Calculated properties

## pre-reaction complex of the gas-phase ligand exchange RhF6 + SiCl4 → RhClF5 + SiCl3F, quartet spin state
r2SCAN-D4//ωB97X-D3(BJ) results
remark: not checked against measurements
ΔH_298 with respect to the isolated reactants: 12.6 kJ/mol

## complex of In(CH3)F2 with In(CH3)2F formed when InF3 and In(CH3)3 exchange ligands in the gas phase, S = 0
PW6B95-D3(BJ)//ωB97X-D3(BJ) results
remark: not checked against measurements
ΔH_298 with respect to the isolated reactants: -283.8 kJ/mol

## reactant complex of the gas-phase abstraction Ni(Me-amd)2 + OH → Ni(CH3NC(CH2)NCH3)(Me-amd) + H2O, doublet; Me-amd: N,N'-dimethylacetamidinate
ωB97M-V//ωB97X-D3(BJ) results
remark: not checked against measurements
ΔH_298 with respect to the isolated reactants: -151.7 kJ/mol

## product complex of the gas-phase protolysis Ti(N(CH3)2)2Cl2 + N2H4 → Ti(N(CH3)2)(NH2NH)Cl2 + HN(CH3)2, S = 0
ωB97M-V//ωB97X-D3(BJ) results
remark: not checked against measurements
ΔH_298 with respect to the isolated reactants: -79.8 kJ/mol

## reactant complex (RC) for the abstraction Al(C2H5)3(g) + O(g) → Al(C2H4)(C2H5)2(g) + OH(g), 2S+1 = 3
r2SCAN-D4//ωB97X-D3(BJ) results
remark: not checked against measurements
ΔH_298 with respect to the isolated reactants: -238.7 kJ/mol

## pre-reaction complex of the gas-phase ligand exchange RhCl(CO)2 + BBr3 → RhBr(CO)2 + BBr2Cl, S = 0
PBE0-D3(BJ)//ωB97X-D3(BJ) results
remark: not checked against measurements
ΔH_298 with respect to the isolated reactants: -73.0 kJ/mol

## NiCl2·(CH3)3CNH2 reactant complex preceding gas-phase protolysis to Ni((CH3)3CNH)Cl + HCl, 2S+1 = 3
PW6B95-D3(BJ)//ωB97X-D3(BJ) results
remark: not checked against measurements
ΔH_298 with respect to the isolated reactants: -136.5 kJ/mol

## the reactant complex of the gas-phase protolysis Ga(OH)2F + H2O → Ga(OH)3 + HF, singlet
ωB97M-V//ωB97X-D3(BJ) results
remark: not checked against measurements
ΔH_298 with respect to the isolated reactants: -78.6 kJ/mol